Simulation summary

Cl-covered Si(001)-2×1 with rebonded SB steps, reaction SiH2(g) + Cl* → SiH2Cl* (insertion in a surface bond) at a surface Si atom that is rebonded to a step, 4.73 nm² cell by r2SCAN+rVV10 (remark: a structure isn't fully relaxed; other bonds change too; the product isn't quite the equation's) → zero-point vibrational energy (ZPVE) correction to the reaction energy of the product relative to the separated reactants 0.12 eV